- α-cristobalite SiO2(101) with 4.9 single Si-OH groups per nm², reaction O-Cu(acac)* + H2O → O-Cu(OH)* + Hacac (co-reactant's ligand exchange; following O-H* + Cu(acac)2 → O-Cu(acac)* + Hacac; the grafted Cu is bonded to one O of the surface), 1.63 nm² cell: r2SCAN+rVV10 (remark: this method missed its lab check on barriers; a higher saddle may lie on the way; the saddle may be that of another motion) activation barrier relative to the adsorbed state 1.26 eV, TS energy vs. separated reactants 0.28 eV, backward barrier from the adsorbed products 0.09 eV, energetic span δE, max(E_j − E_i) with state j after state i, desorption included 1.99 eV